Calculated properties

cyclo[CH(SiI3)CHCHCHCH]* → cyclo[CH(SiI2)CHCHCHCH]* + I* on Si-terminated RhSi(011) (MnP type, b < a < c) by RPBE//rev-vdW-DF2 (remark: the barrier may be too low, as DFT didn't follow the whole path) -> activation barrier from the adsorbed reactant 0.93 eV, energy of the transition state relative to the gas-phase reactant 0.87 eV
reaction Ru(cymene)(chd)* → Ru(cyclo[C(CH(CH3)2)CHCHC(CH2)CHCH])(chd)* + H* on Ru(0001) precovered with 5.7 NH per nm², 1.59 nm² cell, chd: 1,3-cyclohexadiene, cymene: p-cymene by harmonic transition-state theory on optB88-vdW//rev-vdW-DF2 (remark: the same calculation in rev-vdW-DF2 missed its lab check on clean surfaces' barriers; any barrier to entering the layer is left out; may be too fast, as any rise to the separated fragments isn't counted) -> log10 of the reaction probability per collision from the gas (300 °C, if the layer doesn't block it) -1.2
N–Na pair (neutral atoms, isolated), state: lowest found, ratio: interaction energy / unscreened nuclear repulsion energy by scalar-relativistic r2SCAN (remark: not checked against measurements) -> screening function (0.3 Å apart) 0.229, screening function (0.35 Å apart) 0.187, screening function (0.4 Å apart) 0.152, screening function (0.45 Å apart) 0.123, screening function (0.5 Å apart) 0.0999, screening function (0.6 Å apart) 0.0668
dissociation of adsorbed Rh(cyclo[C(CHCH3)CHCHCHCH]) into Rh* and cyclo[C(CHCH3)CHCHCHCH]* on Rh(111) by rev-vdW-DF2 (remark: this method puts whole depositions too far uphill) -> reaction energy (each species adsorbed separately) -0.01 eV